Q: What does mBEEF give for the point defect S_i^{×} in ordered Hf0.8Zr0.2S1.8Se0.2 (space group No. 156) (pure-element reservoirs, 45-atom supercell) (remark: doubtful: it includes the strain energy of another functional's geometry)?
A: The defect formation energy is 1.63 eV.

Q: What does hybrid DFT (HSE06) give for the point defect V_Al^{×} (next to 1 As and 3 P) in In2AlP2As (space group No. 8) (pure-element reservoirs, 36-atom supercell) (remark: doubtful: it includes the strain energy of another functional's geometry)?
A: The defect formation energy is 4.22 eV.

Q: What does hybrid DFT (HSE06) give for a neutral In-on-Ag antisite (site 3 of 4) in Ag9ZnIn2 (space group P4/mmm) (24-atom cell, from the pure elements) (remark: doubtful: it includes the strain energy of another functional's geometry)?
A: The defect formation energy is 0.32 eV.

Task: estimate the r2SCAN+D3(BJ)-ATM result for a neutral H interstitial in Hf3Ti2N5 (space group I4/mmm) (50-atom cell, from the pure elements).
Answer: defect formation energy 1.76 eV

Q: What does BEEF-vdW give for a neutral Sn-on-Sr antisite in SrCu2SnSb2 (space group P-3m1) (24-atom cell, from the pure elements) (remark: doubtful: it includes the strain energy of another functional's geometry)?
A: The defect formation energy is 2.44 eV.

Q: What does DFT (r2SCAN) give for the point defect V_Bi^{×} in CaLa2CBi (space group No. 123) (pure-element reservoirs, 30-atom supercell)?
A: The defect formation energy is 4.34 eV.

Q: What does rSCAN give for the point defect As_P^{×} (site 2 of 2) in In3PAsSb (space group No. 25) (pure-element reservoirs, 24-atom supercell) (remark: doubtful: it includes the strain energy of another functional's geometry)?
A: The defect formation energy is -0.10 eV.

Task: estimate the AM05 result for the point defect B_i^{×} in Ta4CuTe4Se4 (space group No. 119) (pure-element reservoirs, 26-atom supercell) (remark: doubtful: it includes the strain energy of another functional's geometry).
Answer: defect formation energy 1.38 eV